Simulation summary

We ran PET-MAD-S 1.6+D3(BJ) (machine-learned potential) on YGaF6 [Fm-3m, #225] (ε_biax = -2% in the (001) plane) and found that its strain energy is 11.65 meV per atom and its average in-plane stress (σ_xx + σ_yy)/2 (tensile > 0) is -5.882 GPa.

When MgCd5Se4Te2 [P3m1, #156] is calculated with MS2, the calculated energy band gap is 0.5 eV.

We ran HSE06+D3(BJ) on TiAuCl6 [P-1] and found that its total magnetic moment per atom is 0.1 μB/atom.

When YRh4CuGa2 [P4/mmm] is calculated with PET-OMAD-S (machine-learned potential), the cell volume per atom is 14 Å3/atom.

We ran MS1 on PdNiSb [F-43m, #216] and found that its ΔH_f is -0.3 eV atom⁻¹.

When Ta2Al3Pb [Fmmm, #69] is calculated with HSE, the density of states within about 0.2 eV of the Fermi energy is 0.216 states/eV per atom, the Voigt–Reuss–Hill shear modulus is 48.58 GPa, the VRH Young's modulus is 126.1 GPa, the ν_H is 0.298, the speed of sound (longitudinal, polycrystalline) is 4.558 km s⁻¹ and the transverse acoustic velocity v_T in polycrystalline form is 2.444 km s⁻¹.

When RbLi2SeCl [I4mm, #107] is calculated with PET-OMAD-S (machine-learned potential), the lowest optical phonon frequency at Γ (imaginary shown as negative) is 63.67 cm⁻¹.

When BaMg2PAs [P3m1] is calculated with r²SCAN, the ΔH_f is -1.1 eV atom⁻¹.